Computed values

According to DFT (PBEsol), AlTiRu in #107 (under +4.5% shear between [110] and [001]) has a net spin moment of 0.15 μ_B/atom.
According to DSH, sodium metatantalate in #148 has a calculated electronic band gap of 8.09 eV. In experiments on NaTaO3 (orthorhombic, Pnma), the band gap is 4.1 eV (direct).
At the PET-MAD-S 1.6+D3(BJ) (machine-learned potential) level, ordered In<sub>0.25</sub>Al<sub>0.75</sub>S in #186 shows a C44 of 9.48 GPa and a Voigt-Reuss-Hill Poisson ratio ν<sub>VRH</sub> of 0.266.
According to DFT (PBEsol), Al<sub>6</sub>Co<sub>4</sub>NbTa in #139 (biaxial ε<sub>∥</sub> = +0.5%, (100) plane) has a volume per atom of 13.0 Å³ per atom.
At the PET-OMAD-S (machine-learned potential) level, orthorhombic VTaZn3O8 in Cmc2_1, orthorhombic shows a volume per atom of 11.6 Å³ per atom.
According to r2SCAN meta-GGA, Zn<sub>2</sub>MgF<sub>6</sub> in #162 (under 16 GPa) has a lowest q = 0 optical phonon frequency ν<sub>opt</sub> (minus sign if imaginary) of 21.21 1/cm, a mean electronic dielectric constant ε<sub>∞</sub> of 2.302 and a static refractive index n(0) averaged over directions of 1.517.
According to DFT-LDA, Hf<sub>4</sub>CN<sub>3</sub> in #65 has a density of states N(E) averaged over approximately E<sub>F</sub> ± 0.2 eV of 0.258 states/eV per atom.
At the HSE12s level, Mg2PtPd in P4/mmm shows a C13 of 92.95 GPa, a C33 of 148.4 GPa, a C44 of 71.67 GPa, a Voigt-Reuss-Hill Poisson ratio ν<sub>VRH</sub> of 0.289, a polycrystalline longitudinal elastic wave velocity v<sub>l</sub> of 4.511 km s⁻¹ and a polycrystalline shear wave velocity of 2.459 km s⁻¹.
At the DFT (PBEsol) level, ZnCd<sub>2</sub>S<sub>2</sub>Se in #44 shows a ΔE<sub>f</sub> of -0.66 eV/atom.
According to HSE06 hybrid DFT, Ga<sub>2</sub>PN in #8 has a calculated electronic band gap of 0.66 eV.
At the rVV10 level, delta-GaSe in P63mc (+2% uniaxial strain along [11-20]) shows an energy relative to the unstrained structure of 2.374 meV/atom and a longitudinal stress in uniaxial tension (+) or compression (−) of 1.466 GPa.
At the rVV10 level, InBiS<sub>3</sub> in #36 shows a lowest q = 0 optical phonon frequency ν<sub>opt</sub> (minus sign if imaginary) of 24.96 1/cm.
At the HSE06 hybrid DFT level, Zn<sub>3</sub>YMg<sub>2</sub> in #123 (remark: without LO-TO splitting) shows a highest optical phonon frequency at Γ of 251 1/cm.
According to DFT (PBEsol), Zn4SSe3 in Cm (remark: without LO-TO splitting) has a highest optical phonon frequency at Γ of 302 1/cm.
At the r2SCAN meta-GGA level, Hf<sub>2</sub>MgCaO<sub>6</sub> in #44 (remark: without LO-TO splitting) shows a highest optical phonon frequency at Γ of 808 1/cm.
At the DFT (PBEsol) level, PbCd<sub>2</sub>S<sub>2</sub>Te in #44 (remark: doubtful: it relaxed to a cell whose proportions differ from the given one's by over 8%) shows a volume per atom of 28.3 Å³ per atom.
At the r2SCAN+D3(BJ) level, SnIn<sub>2</sub>BaO<sub>6</sub> in #146 shows a calculated electronic band gap of 1.75 eV.
At the DFT (PBEsol) level, CuAlF5 in Immm shows a volume per atom of 11.4 Å³ per atom.
According to HSE06+SOC, VZrI<sub>6</sub> in #162 (remark: not the ground state) has a max. atomic spin moment m<sub>s</sub> of 2.594 μB and a maximum absolute site-resolved orbital moment m<sub>orb</sub> of 0.022 μB.
According to DFT-LDA, Sn4SiGe3 in Pmm2 (+2.25% shear strain between [001] and [100]) has a calculated electronic band gap of 0.00 eV.
According to DD-RSH-CAM, orthorhombic tridymite (silicon(IV) oxide) in #20 has a calculated electronic band gap of 10.99 eV. Experiment gives SiO2 (amorphous, fused silica) a band gap of 9.0 eV (298 K).
At the DFT (PBEsol) level, scandium sesquiselenide in #71 (remark: without LO-TO splitting) shows a highest optical phonon frequency at Γ of 277 1/cm.
According to r2SCAN meta-GGA, Ca6MgCd3In2 in I4mm (on the lattice of Ca6MgCd3Al2) has a mean nearest-neighbour (NN) spacing of 3.273 angstrom and an average nearest-neighbor distance at the 8-coordinate In site of 3.291 angstrom.
According to WC, AgAuPtTi in #119 (remark: doubtful: it includes the strain energy of another functional's geometry) has a ΔE<sub>f</sub> of -0.40 eV/atom.
According to SevenNet-0 (machine-learned potential), SnPb<sub>2</sub>F<sub>8</sub> in #12 has a Hill shear modulus of 12.28 GPa, a Young's modulus E in the Hill approximation of 33.29 GPa, a Voigt-Reuss-Hill Poisson ratio ν<sub>VRH</sub> of 0.356, a polycrystalline longitudinal elastic wave velocity v<sub>l</sub> of 3.046 km s⁻¹, a polycrystalline shear wave velocity of 1.440 km s⁻¹ and a Debye temperature derived from elastic moduli of 185.9 K.
At the DFT (PBEsol) level, CuNiRuTa in #47 shows a volume per atom of 13.0 Å³ per atom.
At the DFT (PBEsol) level, eta-trimanganese dinitride (+3% biaxial strain in (001), no Poisson relaxation) shows a net spin moment of 0.00 μ_B/atom.
At the AM05 level, InGa2AlAs4 in R3m (remark: doubtful: the gap is so narrow that the bands may be crossed or inverted) shows a calculated smallest valence-to-conduction band gap at the same k-point of 0.052 eV.
At the r2SCAN meta-GGA level, GaRbSbH in #156 shows a calculated smallest valence-to-conduction band gap at the same k-point of 1.017 eV.
At the WC level, ScY<sub>3</sub>S<sub>8</sub> in #1 (remark: doubtful: it includes the strain energy of another functional's geometry) shows a mixing enthalpy with respect to C2/m YS<sub>2</sub> and C2/m ScS<sub>2</sub> of 10.38 meV/atom.
According to r2SCAN meta-GGA, diindium sulfide in #63 (biaxial ε<sub>∥</sub> = -3%, (001) plane) has a density of states N(E) averaged over approximately E<sub>F</sub> ± 0.2 eV of 0.195 states/eV per atom and a mean in-plane normal stress in the tension-positive convention of -4.666 GPa.
According to DFT (PBEsol), Cu<sub>3</sub>NaSSe in #156 has a hole effective mass m<sub>h</sub>* harmonically averaged over directions of 0.547 mₑ, a Hill shear modulus of 12.74 GPa, a Young's modulus E in the Hill approximation of 32.67 GPa, a C11 of 52.92 GPa and a C12 of 24.48 GPa.